| crystal | system | functional | remark | result |
|---|---|---|---|---|
| gas-phase reaction of Ru(CH$_{2}$CHCHCH$_{2}$)(CO)$_{2}$ with SiH$_{4}$ giving the oxidative-addition product RuH(CH$_{2}$CHCHCH$_{2}$)(SiH$_{3}$)(CO)$_{2}$ | - | ωB97X-D3(BJ) | - | TS entropy at 298 K and 1 bar relative to separated reactants (singlet pathway, step 2 of 2) -159.5 J/(mol K); zero-point part of the activation enthalpy with respect to the separated reactants in step 2 of the 2-step singlet mechanism 9.6 kJ/mol |
| gas-phase silylation Rh(hfac)(CO)2 + Si2H6 → Rh(SiH3)(CO)2 + SiH3OC(CF3)(CHC(CF3)(O)) | hfac: hexafluoroacetylacetonate | ωB97X-D3(BJ) | - | TS entropy at 298 K and 1 bar relative to separated reactants (singlet pathway, step 1 of 2) -168.1 J/(mol K); zero-point part of the activation enthalpy with respect to the separated reactants in step 1 of the 2-step singlet mechanism 4.1 kJ/mol |
| BF$_{3}$ + BCl$_{3}$ → BClF$_{2}$ + BCl$_{2}$F (gas-phase ligand exchange) | - | ωB97X-D3(BJ) | - | TS entropy at 298 K and 1 bar relative to separated reactants (singlet pathway, step 1 of 2) -160.9 J/(mol K); zero-point part of the activation enthalpy with respect to the separated reactants in step 1 of the 2-step singlet mechanism 0.1 kJ/mol |
| PtF$_{5}$ + CH$_{3}$F abstraction channel of the gas-phase PtF$_{6}$ + CH$_{3}$ reaction | - | ωB97X-D3(BJ) | spin-contaminated | transition-state entropy at 298 K and 1 bar (relative to the separated reactants, doublet path) -56.8 J/(mol K); zero-point contribution to the transition-state enthalpy (relative to the separated reactants, doublet path) 0.5 kJ/mol |
| gas-phase ligand exchange WOCl4 + Al(N(CH3)2)3 → WO(N(CH3)2)Cl3 + Al(N(CH3)2)2Cl | - | ωB97X-D3(BJ) | - | TS entropy at 298 K and 1 bar relative to separated reactants (singlet pathway, step 2 of 2) -190.1 J/(mol K); zero-point part of the activation enthalpy with respect to the separated reactants in step 2 of the 2-step singlet mechanism 6.5 kJ/mol |
| vapor-phase conversion of RhF6 and AlCl3 into RhClF5 and AlCl2F by exchange of ligands | - | ωB97X-D3(BJ) | - | transition-state entropy at 298 K and 1 bar (relative to the separated reactants, quartet path, step 1 of 2) -132.0 J/(mol K); zero-point contribution to the transition-state enthalpy (relative to the separated reactants, quartet path, step 1 of 2) -1.4 kJ/mol |
| gas-phase reaction of RhCl(CO)$_{2}$ with H$_{2}$ giving the oxidative-addition product RhH$_{2}$Cl(CO)$_{2}$ | - | ωB97X-D3(BJ) | - | TS entropy at 298 K and 1 bar relative to separated reactants (singlet pathway, step 2 of 2) -124.3 J/(mol K); zero-point part of the activation enthalpy with respect to the separated reactants in step 2 of the 2-step singlet mechanism 11.1 kJ/mol |
| WOCl$_{4}$ + AlH(CH$_{3}$)$_{2}$ → WH(O)Cl$_{3}$ + Al(CH$_{3}$)$_{2}$Cl (gas-phase ligand exchange) | - | ωB97X-D3(BJ) | - | TS entropy at 298 K and 1 bar relative to separated reactants (singlet pathway, step 2 of 2) -178.1 J/(mol K); zero-point part of the activation enthalpy with respect to the separated reactants in step 2 of the 2-step singlet mechanism 9.7 kJ/mol |
| Rh(CH$_{2}$CHCH$_{2}$)(CO)$_{2}$ + Si$_{2}$H$_{6}$ → RhH(CO)$_{2}$ + CH$_{2}$CHCH$_{2}$SiH$_{2}$SiH$_{3}$ (gas-phase ligand exchange) | - | ωB97X-D3(BJ) | - | TS entropy at 298 K and 1 bar relative to separated reactants (singlet pathway, step 1 of 2) -173.3 J/(mol K); zero-point part of the activation enthalpy with respect to the separated reactants in step 1 of the 2-step singlet mechanism 6.3 kJ/mol |
| oxygen-transfer redox reaction Co(CO)3(g) + N2O(g) → CoO(CO)3(g) + N2(g) | - | ωB97X-D3(BJ) | spin-contaminated | transition-state entropy at 298 K and 1 bar (relative to the separated reactants, doublet path, step 1 of 2) -120.8 J/(mol K); zero-point contribution to the transition-state enthalpy (relative to the separated reactants, doublet path, step 1 of 2) -8.6 kJ/mol |
| addition channel of the gas-phase MoO$_{2}$Br$_{2}$ + NH$_{3}$ reaction leading to Mo(NH$_{2}$O)(OH)Br$_{2}$ | - | ωB97X-D3(BJ) | - | transition-state entropy at 298 K and 1 bar (relative to the separated reactants, triplet path, step 1 of 2) -123.3 J/(mol K); zero-point contribution to the transition-state enthalpy (relative to the separated reactants, triplet path, step 1 of 2) 6.4 kJ/mol |
| gas-phase oxidative addition Ru(chd)(CO)2 + H2 → RuH2(chd)(CO)2 | chd: 1,3-cyclohexadiene | ωB97X-D3(BJ) | - | TS entropy at 298 K and 1 bar relative to separated reactants (singlet pathway, step 2 of 2) -132.1 J/(mol K); zero-point part of the activation enthalpy with respect to the separated reactants in step 2 of the 2-step singlet mechanism 13.0 kJ/mol |
| formation of W(N(CH$_{3}$)$_{2}$)F$_{5}$ and Al(N(CH$_{3}$)$_{2}$)2F from WF$_{6}$ and Al(N(CH$_{3}$)$_{2}$)3 via gas-phase ligand exchange | - | ωB97X-D3(BJ) | - | TS entropy at 298 K and 1 bar relative to separated reactants (singlet pathway, step 1 of 2) -164.9 J/(mol K); zero-point part of the activation enthalpy with respect to the separated reactants in step 1 of the 2-step singlet mechanism 3.0 kJ/mol |
| gas-phase protolysis Ru(CH3)Cp(CO)2 + HCl → RuCpCl(CO)2 + CH4 | - | ωB97X-D3(BJ) | - | TS entropy at 298 K and 1 bar relative to separated reactants (singlet pathway, step 1 of 2) -137.2 J/(mol K); zero-point part of the activation enthalpy with respect to the separated reactants in step 1 of the 2-step singlet mechanism -1.4 kJ/mol |
| gas-phase conversion of PtCl2(CO)2 to Pt(SiH3)Cl(CO)2 via silylation by Si2H6 with release of SiH3Cl | - | ωB97X-D3(BJ) | - | TS entropy at 298 K and 1 bar relative to separated reactants (singlet pathway, step 2 of 2) -163.4 J/(mol K); zero-point part of the activation enthalpy with respect to the separated reactants in step 2 of the 2-step singlet mechanism 7.3 kJ/mol |
| gas-phase abstraction pathway from RhCl3 + CH3 to RhCl2 + CH3Cl | - | ωB97X-D3(BJ) | a ground state's spin is unsure | transition-state entropy at 298 K and 1 bar (relative to the separated reactants, doublet path, step 1 of 2) -148.4 J/(mol K); zero-point contribution to the transition-state enthalpy (relative to the separated reactants, doublet path, step 1 of 2) 18.3 kJ/mol |